{"formula": "(001)-oriented monoclinic HfO2 between (001)-oriented Ti3AlC electrodes", "case": "mean line of the regular Al atoms inside the electrode in a stack", "xc": "PBEsol on r2SCAN geometries", "remark": "one small model of the interface; the frozen core made Al's shifts 12% off in test molecules", "σ(ΔEB) over atoms for Al 2p (initial state) [eV]": 0.10}
{"formula": "Ru(0001)/a-Al2O3/Ru(0001)", "case": "mean line of the regular Al atoms 3 to 5.5 Å from the metal in the amorphous Al2O3 in a stack", "xc": "PBEsol on r2SCAN geometries", "remark": "one small model of the interface; the stack has a lower, rebuilt form; the frozen core made Al's shifts 12% off in test molecules", "σ(ΔEB) over atoms for Al 2p (initial state) [eV]": 0.21}